DFT results

We ran PBEsol on a two-dimensional crystal of gallium(II) selenide and found that its energy of formation is -0.54 eV/atom.
We ran PET-OMat-S (machine-learned potential) on Ti2Ta2Ru5Ni [P4mm, No. 99] and found that its energy of formation is -0.40 eV/atom.
We ran r2SCAN on K2AgTaS4 [Fddd] and found that its energy of formation is -1.21 eV/atom.
We ran RPBE on Pb2TiMnO6 [P4/mmm, No. 123] and found that its energy of formation is -1.77 eV/atom.
We ran PBEsol on MgNiZn [Imma, No. 74] and found that its energy of formation is -0.27 eV/atom.
When Hf2TaNb2C5 [C2/m, No. 12] is calculated with r2SCAN, the energy of formation is -0.92 eV/atom.
We ran revPBE on Mg2Zn [P-6m2] and found that its energy of formation is 0.00 eV/atom.
Measurements on ZrSi2 (orthorhombic, Cmcm) find a formation enthalpy of -0.5507 eV/atom (298 K). When zirconium disilicide [I4/mmm, No. 139] is calculated with PET-OMat-S (machine-learned potential), the energy of formation is -0.40 eV/atom.
When Pt5SbSi [P4/mmm, No. 123] is calculated with LDA, the energy of formation is -0.43 eV/atom.
We ran PBE+D3 on As3GaN4 [P3m1, No. 156] (remark: doubtful: it includes the strain energy of another functional's geometry) and found that its energy of formation is 0.54 eV/atom.
We ran PBE on TaMoN2 [P63/mmc] and found that its energy of formation is -0.64 eV/atom.
We ran r2SCAN on BaSrZr2O6 [Pmm2, No. 25] (remark: doubtful: it includes the strain energy of another functional's geometry) and found that its energy of formation is -3.62 eV/atom.
When Sr2HfSnO6 [P4/mmm] is calculated with PBE (remark: doubtful: it includes the strain energy of another functional's geometry), the energy of formation is -2.71 eV/atom.
We ran revPBE on SrSc2NbO6 [R32, No. 155] (remark: doubtful: it includes the strain energy of another functional's geometry) and found that its energy of formation is -2.70 eV/atom.
We ran MACE-MPA-0 (machine-learned potential) on ordered Sn1.5Si1.5Pb2 [Cm, No. 8] and found that its energy of formation is 0.23 eV/atom.
When ordered Ge1.5Sn1.5N4 [R-3m, No. 166] is calculated with SevenNet-l3i5 (machine-learned potential), the energy of formation is 0.16 eV/atom.
When Mn2CuAgIn8 [P422] is calculated with PBE, the energy of formation is 0.05 eV/atom.
We ran PET-MAD-S 1.6 (machine-learned potential) on ordered InP0.25Sb0.75 [Cm, No. 8] and found that its energy of formation is -0.24 eV/atom.
We ran PW91 on Ba2ZrTiSe6 [Pmm2, No. 25] (remark: doubtful: it includes the strain energy of another functional's geometry) and found that its energy of formation is -1.64 eV/atom.
When Mo2Si5C7 [R3m, No. 160] is calculated with PET-OMAD-S (machine-learned potential), the energy of formation is 0.00 eV/atom.
We ran MACE-MPA-0+D3(BJ) (machine-learned potential) on ordered CdSe0.5Te0.5 [Pmc21, No. 26] and found that its energy of formation is -0.46 eV/atom.
We ran LDA on AlB3As4 [C2/m, No. 12] (remark: doubtful: it includes the strain energy of another functional's geometry) and found that its energy of formation is 0.22 eV/atom.
Experimentally, KCuCl3 (P21/c) has a formation enthalpy of -667 kJ/mol (single crystal, 298.15 K). When KCuCl3 [Pm-3m] is calculated with SevenNet-l3i5 (machine-learned potential), the energy of formation is -1.13 eV/atom.
We ran LDA on samarium(II) telluride [P63/mmc, No. 194] (wurtzite-type initial configuration) and found that its energy of formation is -1.41 eV/atom.
We ran LDA on Ru3Ge [Pm-3m, No. 221] and found that its energy of formation is 0.24 eV/atom.
When Sc4In3N7 [R-3m, No. 166] (R-3m chemical order, 43% hetero-pairs) is calculated with PET-MAD-S 1.6 (machine-learned potential), the energy of formation is -1.24 eV/atom.
When AuCuSn8 [C222, No. 21] is calculated with PET-MAD-S 1.6 (machine-learned potential), the energy of formation is 0.09 eV/atom.
We ran r2SCAN on Bi2InN3 [P-3m1, No. 164] and found that its energy of formation is 0.63 eV/atom.
When TiGeSi [C2/c] is calculated with PET-OMat-S (machine-learned potential), the energy of formation is -0.47 eV/atom.
We ran PET-OMAD-S (machine-learned potential) on Al2PAs [R3m] and found that its energy of formation is -0.49 eV/atom.
When Ti3Nb3C2N4 [P3m1, No. 156] is calculated with LDA, the energy of formation is -1.50 eV/atom.
We ran RPBE on HfTa3 [P-6m2, No. 187] and found that its energy of formation is 0.28 eV/atom.